Calculated properties

## HgY (Pm-3m), +2% biaxial strain parallel to (001), zero out-of-plane strain
PBEsol results
remark: without LO-TO splitting
ω_max(Γ): 90 cm-1

## SnMoSe4, sheet, +2.4% uniaxial strain in its plane, at right angles to a shortest lattice vector
PBE results
length of lattice vector a: 3.412 Å
unit-cell edge length b: 6.849 Å
mean nearest-neighbour distance: 2.597 Å
thickness excluding van der Waals radii: 3.359 Å
smallest first-neighbour distance of selenium: 2.529 Å
maximum first-shell bond length around selenium: 2.885 Å

## PtMoTe4 (P2/m)
r2SCAN results
remark: doubtful: it includes the strain energy of another functional's geometry
formation energy from the elements: -0.16 eV/atom

## SrSb2Fe2O7 (R32)
PBE+U results
length of lattice vector a: 5.562 Å
c lattice constant: 24.20 Å